r2SCAN+rVV10 on rescaled PBEsol geometries run on cubic titanium(III) nitride in Fm-3m, #225, densely packed B-step with triangular microfacets on the N termination of the (111) surface, not reconstructed, height of one monolayer (remark: this method missed its lab check; a single point with large forces left, so relaxing it would change the energy; run without spin, though a magnetic state lies lower; may include a rearrangement that the flat terrace's cell can't make; the unreconstructed terrace may be unstable against steps) finished: formation energy per unit step length extrapolated to the non-interacting step limit from terrace widths between 6.0 and 13.8 Å = -126.3 meV/Å